Crystal & Case & Theory & Remark & Average first-shell distance around zinc [Å] & Distance of Zn from the ideal lattice position [Å] & Mean nearest-neighbour distance at the substitution site in the pristine host [Å] \\
\hline
InAs:Zn (F-43m, N_Zn = 2.8×10²⁰ cm⁻³, 1.56% of In sites) & uncharged dopants in a regular array, lattice held at its r2SCAN+rVV10 size and shape before doping, -43m symmetry at the dopant & DFT-r2SCAN & not checked against measurements & 2.476 & 0.00 & 2.634 \\